Simulation summary

Task: estimate the GFN1-xTB (tight binding) result for In₂AlP₂As [P3m1, No. 156].
Answer: lowest optical phonon at the zone centre (negative if imaginary) 26.21 cm⁻¹

Q: What does r²SCAN give for Rb₂ZrClI₃Br₂ [Cm, No. 8] (uniaxial strain ε = +1% along [001])?
A: The lowest optical phonon at the zone centre (negative if imaginary) is 16.80 cm⁻¹, the mean electronic relative permittivity is 3.438 and the long-wavelength refractive index (mean over directions) is 1.854.